DFT results

amorphous In-Ga-Zn oxide (In:Ga:Zn = 2:1:2), Ga atom (with a share of the trapped electrons; neighbours O at 1.91, 1.99 and 2.05 Å; nearest metal In at 3.09 Å; 1.56 Å from the defect) at an O vacancy holding one H (charge -1; as H on metal; the missing O was bonded to 3 In and 1 Ga; nearest metals Ga at 1.6 Å, In at 2.2 Å, In at 2.4 Å, In at 2.5 Å and Ga at 3.4 Å) by r2SCAN ΔSCF (remark: not checked against measurements; a learned potential made the glass; the structure isn't a minimum in HSE06; it may ionize in a larger cell; metals trap two of the electrons, and in HSE06 such forms are almost never as stable as charge +1; without the cell's charged background, about 0.2 eV higher per unit of positive charge) -> ΔEB(Ga 2p) with respect to the pristine-film Ga average -0.64 eV